DFT results

Within transition-state theory on optB88-vdW//r²SCAN+rVV10 (no better than guessing on published processes), the initial uptake of dicarbonyl(cyclopentadienyl)cobalt after the inhibitor aniline (100 Pa; a full layer wherever it stays) on bare Ru(0001) versus methylated amorphous SiO2 (a model of SiOCH), with 2.8 Si-CH3 and 1.4 OH per nm² (precursor at 10 Pa) (remark: r2SCAN+rVV10 missed its lab check on sticking probabilities; first steps on ideal surfaces, not a film's selectivity; one patch of a glass that a learned potential made; the slab may have a lower form; this approach missed its lab check on selectivity; uptake on Ru(0001) may be too high; uptake on SiOCH is rough) is found to have a base-10 logarithm of the uptake rate on Ru(0001) relative to SiOCH at 150 °C of 15.0, a base-10 logarithm of the uptake rate on Ru(0001) relative to SiOCH at 250 °C of 12.6 and a base-10 logarithm of the uptake rate on Ru(0001) relative to SiOCH at 350 °C of 11.3.